Computed values

Crystal  Space group  System  Method  Remark  Result
ordered W₀.₅Mo₀.₅AsBr  P3m1  neutral Mo-on-W antisite defect, supercell of 24 atoms  DSH  -  calculated widest gap near the Fermi level 0.934 eV; calculated gap between filled and empty levels 0.934 eV
ordered Hf₀.₅Zr₁.₅Pt₂GaBi  C2  -  r²SCAN  -  mean electron effective mass 0.79 electron masses
Ag1 Ba1 Bi1 Te3  P2₁/m  (0 1 0) face, 9.0 Å slab  HISS  -  electron affinity 3.46 eV
zinc-blende mercuric sulfide  -  Ni dopant on a Hg site, 1 in every 16 substituted  r²SCAN+rVV10  doubtful: the run may have ended in a false, metastable or unconverged electronic or spin state  net spin moment of the cell 2.074 μB